{"compound": "Tl₂PBr", "space_group": "P4/mmm, No. 123", "method": "SevenNet-0 (machine-learned potential)", "lowest zone-center optical phonon frequency (negative if imaginary) [cm^-1]": -90.62}
{"compound": "Hg₃SSeTe", "space_group": "P3m1, No. 156", "method": "Stillinger-Weber (force field)", "lowest zone-center optical phonon frequency (negative if imaginary) [cm^-1]": 21.19}
{"compound": "HfSnO₄", "space_group": "Cmmm, No. 65", "system": "-1% [001] uniaxial strain", "method": "PET-OMat-S (machine-learned potential)", "lowest zone-center optical phonon frequency (negative if imaginary) [cm^-1]": 59.50}
{"compound": "Pt₂ZnAg", "space_group": "P4/mmm, No. 123", "system": "(001) biaxial strain, ε = -3%", "method": "DFT-PBE", "lowest zone-center optical phonon frequency (negative if imaginary) [cm^-1]": 102.4}
{"compound": "wurtzite InAs", "space_group": "P63mc", "system": "+0.5% biaxial strain in the (11-20) plane", "method": "DFT (LDA)", "lowest zone-center optical phonon frequency (negative if imaginary) [cm^-1]": 39.42}
{"compound": "HgZnSeTe", "space_group": "P3m1, No. 156", "system": "(112̄0) biaxial strain, ε = +3%", "method": "DFT-PBEsol", "lowest zone-center optical phonon frequency (negative if imaginary) [cm^-1]": 31.37}
{"compound": "K2PtC2", "space_group": "P-3m1", "method": "DFT-PBEsol", "lowest zone-center optical phonon frequency (negative if imaginary) [cm^-1]": 54.40}
{"compound": "TlAlAs₂", "space_group": "P4/mmm, No. 123", "system": "P = 1.5 GPa", "method": "DFT-PBEsol", "lowest zone-center optical phonon frequency (negative if imaginary) [cm^-1]": 51.67}
{"compound": "ordered Al₀.₇₅In₀.₂₅P", "space_group": "P4̄3m, No. 215", "system": "(001) biaxial strain, ε = +1%", "method": "DFT-PBEsol", "lowest zone-center optical phonon frequency (negative if imaginary) [cm^-1]": 91.94}
{"compound": "B₂PN", "space_group": "P4̄m2, No. 115", "system": "(001) biaxial strain, ε = -0.8%", "method": "PET-OMat-S (machine-learned potential)", "lowest zone-center optical phonon frequency (negative if imaginary) [cm^-1]": 394.5}
{"compound": "CuAu-ordered AlGaN2", "space_group": "P-4m2", "method": "DFT (LDA)", "lowest zone-center optical phonon frequency (negative if imaginary) [cm^-1]": 256.4}
{"compound": "MoSSe", "system": "two-dimensional (2D) nanosheet, +1% in-plane biaxial strain", "method": "PET-OMat-S (machine-learned potential)", "lowest zone-center optical phonon frequency (negative if imaginary) [cm^-1]": 199.0}
{"compound": "PbSnO₂", "space_group": "P4mm, No. 99", "system": "(001) biaxial strain, ε = +3.6%", "method": "rev-vdW-DF2", "lowest zone-center optical phonon frequency (negative if imaginary) [cm^-1]": 92.13}
{"compound": "MoSeTe", "space_group": "P6̄m2, No. 187", "method": "rev-vdW-DF2", "lowest zone-center optical phonon frequency (negative if imaginary) [cm^-1]": 26.52}
{"compound": "alpha-rhombohedral B", "system": "uniaxial [11̄00] strain of +1.5%, laterally clamped", "method": "DFT-PBEsol", "lowest zone-center optical phonon frequency (negative if imaginary) [cm^-1]": 488.2}
{"compound": "cubic LaH₂", "system": "+0.75% [001] uniaxial strain", "method": "DFT-PBE", "lowest zone-center optical phonon frequency (negative if imaginary) [cm^-1]": 783.4}
{"compound": "TiCuAl₄", "space_group": "Cmme, No. 67", "method": "PET-MAD-S 1.6 (machine-learned potential)", "lowest zone-center optical phonon frequency (negative if imaginary) [cm^-1]": 55.47}
{"compound": "NiAs-type TiAs", "space_group": "P63/mmc", "system": "-0.8% biaxial strain in the (0001) plane", "method": "DFT-r2SCAN", "lowest zone-center optical phonon frequency (negative if imaginary) [cm^-1]": 191.3}
{"compound": "Cu4In3ScO8", "space_group": "P2/m", "method": "MACE-MPA-0 (machine-learned potential)", "lowest zone-center optical phonon frequency (negative if imaginary) [cm^-1]": 33.39}
{"compound": "Ca3AsBr3", "space_group": "Pm-3m", "method": "DFT-PBEsol", "lowest zone-center optical phonon frequency (negative if imaginary) [cm^-1]": 38.69, "mean high-frequency relative permittivity": 5.297, "n∞ (orientational average)": 2.302, "ne − no": 0.000}
{"compound": "GeSi2C3", "space_group": "I-4m2", "method": "DFT-PBEsol", "lowest zone-center optical phonon frequency (negative if imaginary) [cm^-1]": 234.4}
{"compound": "zinc-blende ZnO", "system": "+1.6% [111] uniaxial strain", "method": "PET-MAD-S 1.6+D3(BJ) (machine-learned potential)", "lowest zone-center optical phonon frequency (negative if imaginary) [cm^-1]": 391.2}
{"compound": "InTe", "space_group": "P6₃/mmc, No. 194", "system": "(0001) biaxial strain, ε = -2.4%", "method": "PBE+D3(BJ)", "lowest zone-center optical phonon frequency (negative if imaginary) [cm^-1]": 17.65}
{"compound": "HfSiO4", "space_group": "P-4m2", "system": "on the lattice of HfTiO4", "method": "DFT-PBE", "lowest zone-center optical phonon frequency (negative if imaginary) [cm^-1]": -213.1}
{"compound": "HfPbO₄", "space_group": "P4̄m2, No. 115", "method": "DFT-PBE", "lowest zone-center optical phonon frequency (negative if imaginary) [cm^-1]": 68.48}
{"compound": "VF₂", "space_group": "P4₂/mnm, No. 136", "system": "(001) biaxial strain, ε = +1%", "method": "MACE-MPA-0 (machine-learned potential)", "lowest zone-center optical phonon frequency (negative if imaginary) [cm^-1]": 75.85}
{"compound": "ordered GaP₀.₅As₀.₅", "space_group": "P3m1, No. 156", "system": "(101̄0) biaxial strain, ε = -2%", "method": "GFN1-xTB (tight binding)", "lowest zone-center optical phonon frequency (negative if imaginary) [cm^-1]": 54.19}
{"compound": "Cu₂InGaO₄", "space_group": "P3̄m1, No. 164", "method": "DFT-PBE", "lowest zone-center optical phonon frequency (negative if imaginary) [cm^-1]": 44.01}
{"compound": "PtSeTe", "space_group": "P3m1, No. 156", "system": "P = 1 GPa", "method": "PBE+D3(BJ)", "lowest zone-center optical phonon frequency (negative if imaginary) [cm^-1]": 124.4}
{"compound": "ordered Ge₀.₅Sn₀.₅O₂", "space_group": "Cmmm, No. 65", "system": "+3% [010] uniaxial strain", "method": "DFT-PBEsol", "lowest zone-center optical phonon frequency (negative if imaginary) [cm^-1]": 120.3}
{"compound": "L10 NiCu", "system": "(001) biaxial strain, ε = -1.6%", "method": "DFT-r2SCAN", "lowest zone-center optical phonon frequency (negative if imaginary) [cm^-1]": 191.7}
{"compound": "ordered Sn₀.₅Ge₀.₅", "space_group": "P6₃mc, No. 186", "system": "+2.4% (112̄0) biaxial strain, out-of-plane dimension fixed", "method": "DFT-PBE", "lowest zone-center optical phonon frequency (negative if imaginary) [cm^-1]": 41.01}